DFT results

Crystal & Space group & System & Theory & Remark & WF [eV] \\
\hline
MgHf$_2$Ni$_2$ & - & (100) film, about 7 Å thick, orientation given in the ordered crystal's axes, with titanium in place of the outermost hafnium & DFT (r2SCAN) & doubtful & 3.96 \\
AuAg$_3$ & C2/m, monoclinic & (0 1 0) facet, thickness t = 7.2 Å & DFT (LDA) & - & 4.60 \\
TaNb$_6$Mo$_2$ & C2/m, monoclinic & (0 0 1) facet, thickness t = 9.2 Å & MS1 & - & 3.61 \\
ZnSnO3 & R3m & sheet, 1 layer & r2SCAN+D3(BJ) & doubtful & 5.43 \\
CaRhSn$_2$ & - & (001) film, thickness ≈ 15 Å, Pb substituted for the outermost Sn & hybrid DFT (HSE06) & - & 3.81 \\
MgYAu$_4$Zn$_2$ & - & (11-20) film, thickness ≈ 9 Å, Cd substituted for the outermost Au & MS-B86bl & - & 3.92 \\
SnPtGe & F-43m, cubic & (1 1 0) facet, thickness t = 8.8 Å & DFT (r2SCAN) & doubtful & 4.60 \\
CaZr$_4$Zn$_5$ & P4/mmm, tetragonal & (1 1 0) facet, thickness t = 7.1 Å & r2SCAN+SOC & - & 3.89 \\
La$_5$AgIn$_4$ & P4/mmm, tetragonal & (1 0 1) facet, thickness t = 10.9 Å & DFT (r2SCAN) & - & 3.60 \\
Pt$_2$Pd$_3$Cu & P4/mmm, tetragonal & (1 1 0) facet, thickness t = 5.8 Å & hybrid DFT (HSE06) & - & 5.21 \\
La2Rh2Au & Cmmm & (110) surface, 11.4 Å film & BLYP & - & 2.40 \\
TiPt$_4$ & - & (001) film, about 14 Å thick, orientation given in the ordered crystal's axes, with iridium in place of the outermost platinum & DFT (PBEsol) & - & 4.90 \\
BaIr$_2$In$_5$ & Immm, orthorhombic & (1 0 0) facet, thickness t = 10.9 Å & hybrid DFT (HSE06) & - & 3.79 \\
Y4Co4Ga & C2/m & (010) surface, 4.0 Å film & DFT (r2SCAN) & - & 3.00 \\
Hf$_5$MnRh$_4$ & P4/mmm, tetragonal & (1 0 1) facet, thickness t = 9.4 Å & DFT (PBEsol) & - & 3.88 \\
Ti$_4$CO & I4$_1$md, tetragonal & (1 1 0) facet, thickness t = 9.9 Å & SOGGA & - & 3.22 \\
Cr8N & P42/mnm & (100) surface, 4.1 Å film & DFT (r2SCAN) & - & 4.88 \\
Pd$_4$Au$_3$In$_2$ & C2/m, monoclinic & (1 0 0) facet, thickness t = 8.3 Å & r2SCAN+rVV10 & - & 4.72 \\
Mg2B & C2/m & (100) surface, 10.8 Å film & rMS-RPBEl & - & 3.37 \\
V4AuSiC2 & P-6m2 & (11-20) surface, 4.4 Å film & DFT (r2SCAN) & - & 4.12 \\
AgCu$_3$Al$_3$ & R3m, rhombohedral & (11-20) facet, thickness t = 4.1 Å & DFT (PBEsol) & doubtful: the cells may differ in a second way, such as a distortion that only some of them made, so their differences needn't come from the stated change & 4.44 \\
BaMgAu & - & (101) film, about 12 Å thick, orientation given in the ordered crystal's axes, with silicon in place of the outermost gold & hybrid DFT (HSE06) & - & 3.48 \\
B$_2$NP & P-4m2, tetragonal & (1 0 0) facet, thickness t = 7.2 Å & DFT (PBEsol) & doubtful & 4.83 \\
Ba$_2$AuCu & R3m, rhombohedral & (11-20) facet, thickness t = 4.5 Å & DFT (r2SCAN) & - & 2.66 \\
ZrNbSi & Pnma, orthorhombic & (0 1 0) facet, thickness t = 7.2 Å & DFT (r2SCAN) & - & 3.52 \\
BaPtGa & P2$_1$3, cubic & (0 0 1) facet, thickness t = 6.8 Å & hybrid DFT (HSE06) & - & 2.81 \\
Zr6PdSe2 & - & (10-10) film, about 13 Å thick (on the ordered crystal's own axes), with Sn for the outermost Zr & HISS & doubtful: this k-mesh is coarse for a metal & 4.44 \\
SrCuGaSi$_2$ & I-4m2, tetragonal & (1 0 0) facet, thickness t = 4.3 Å & DFT (r2SCAN) & - & 3.54 \\
Sc2GaSn3 & I41/amd & (001) surface, 15.1 Å film & r2SCAN+D3(BJ) & - & 4.11 \\
NbFeGe & Pnma, orthorhombic & (0 1 0) facet, thickness t = 3.8 Å & DFT (r2SCAN) & doubtful: the cells may be in different spin or electronic states, so their differences needn't come from the stated change & 4.46 \\
YIr$_2$O$_6$ & - & (11-20) film, about 10 Å thick, orientation given in the ordered crystal's axes, with carbon in place of the outermost oxygen & MS-B86bl & - & 5.21 \\
Y$_2$GaSi$_2$ & - & (100) film, slab thickness of about 8 Å, surface indexed in the ordered cell & DFT (r2SCAN) & - & 3.53 \\